We ran RPBE//r²SCAN+rVV10 on a neutral Te atom on Si's site in hydrogen-terminated Si(001)-2×1 surface, in-plane strain +1.5% (positive = tensile) (surface cell area 2.44 nm²) (remark: r2SCAN+rVV10 missed its lab check) and found that its segregation energy from the ninth to the top atomic layer, negative if favourable is -0.79 eV, its second-layer (first subsurface layer) segregation energy, referenced to the ninth layer, negative if favourable is -0.46 eV, its third-layer segregation energy between the dimer rows, referenced to the ninth layer, negative if favourable is -0.15 eV, its segregation energy from the ninth to the fourth atomic layer (between the dimer rows), negative if favourable is -0.13 eV, its fourth-layer segregation energy under a dimer row, referenced to the ninth layer, negative if favourable is 0.27 eV and its energy change on moving the atom from the ninth to the sixth layer is 0.00 eV.